formula	case	method	remark	interatomic distance between bonded Mo and O atoms [Å]	minimum Mo–Mo bond length [Å]	longest Mo–Mo bond length [Å]	surface–adsorbate Mo–F bond length [Å]
p(2×1)-O/Mo(110) (0.5 ML, threefold hollow)	surface Mo atom (bonded to O and 10 Mo, and to F of the adsorbate; 1.1 Å below the adsorbate-free surface's top heavy atom; one of 4 alike) beside reacted SF6 (split into F3S (on O) and 3 × F (on Mo)), adsorbed at an areal density of 0.89/nm²	r2SCAN+rVV10	other products may be lower	2.03	2.49	3.18	2.09